{"formula": "trigonal GaIn₅Se₂Te₄", "sg": "P3m1, #156", "case": "neutral missing Te atom (v_Te) (site 4 of 4), cell size N_atoms = 36", "xc": "SOGGA", "density of states within about 0.4 eV of the Fermi level [states/eV per atom]": 0.373}
{"formula": "cubic CLa₃Pb", "sg": "Pm-3m, #221", "xc": "GGA-PBEsol", "density of states within about 0.4 eV of the Fermi level [states/eV per atom]": 0.595}
{"formula": "rhombohedral C₅Si₂Ti₂W", "sg": "R3m, #160", "case": "N-for-C substitution (N_C) (site 5 of 5), doped with 5% nitrogen", "xc": "HSE", "remark": "doubtful: a reported test of magnetic order or of stability may not show what is said of it", "density of states within about 0.4 eV of the Fermi level [states/eV per atom]": 0.102}
{"formula": "rhombohedral Co₃CuS₈", "sg": "R-3, #148", "case": "Ir-for-Co substitution (Ir_Co), on 1 of 6 sublattice sites", "xc": "GGA-PBEsol", "density of states within about 0.4 eV of the Fermi level [states/eV per atom]": 0.492, "spin polarisation near the Fermi level [%]": 15.57, "net spin moment of the cell [μB]": 3.049, "largest spin moment on one atom [μB]": 0.724}
{"formula": "monoclinic AgAl₂Ba", "sg": "C2/m, #12", "xc": "AM05", "density of states within about 0.4 eV of the Fermi level [states/eV per atom]": 0.697}
{"formula": "V4AlS8", "sg": "F-43m", "xc": "r²SCAN", "remark": "doubtful: the cells may be in different spin or electronic states, so their differences needn't come from the stated change", "density of states within about 0.4 eV of the Fermi level [states/eV per atom]": 0.653}
{"formula": "tetragonal C₅TaTi₄", "sg": "I4/m, #87", "case": "neutral missing C atom (v_C) (next to 2 Ta and 4 Ti), cell size N_atoms = 30", "xc": "GGA-PBEsol", "density of states within about 0.4 eV of the Fermi level [states/eV per atom]": 0.224}
{"formula": "rhombohedral AsBa₃Sr", "sg": "R-3m, #166", "case": "Rb-for-Ba substitution (Rb_Ba), on 1 of 21 sublattice sites", "xc": "HSE", "density of states within about 0.4 eV of the Fermi level [states/eV per atom]": 0.870}
{"formula": "T′-phase lanthanum cuprate", "case": "Se-for-O substitution (Se_O) (4-fold site), on 1 of 20 sublattice sites", "xc": "GGA-PBEsol", "density of states within about 0.4 eV of the Fermi level [states/eV per atom]": 0.283}
{"formula": "hexagonal BaBiPt", "sg": "P-6m2, #187", "case": "neutral H interstitial defect (Hᵢ), cell size N_atoms = 24", "xc": "GGA-PBEsol", "density of states within about 0.4 eV of the Fermi level [states/eV per atom]": 0.621}
{"formula": "L12 PtNi3", "sg": "Pm-3m", "case": "Mo substituting for Pt, 1 in 8", "xc": "r²SCAN", "density of states within about 0.4 eV of the Fermi level [states/eV per atom]": 1.162, "spin polarisation near the Fermi level [%]": -56.00, "net spin moment of the cell [μB]": 18.9, "largest spin moment on one atom [μB]": 0.837}
{"formula": "tetragonal Rh₂ScSi", "sg": "I4/mmm, #139", "case": "neutral Rh antisite on the Si site (Rh_Si), cell size N_atoms = 32", "xc": "HSE", "density of states within about 0.4 eV of the Fermi level [states/eV per atom]": 0.211}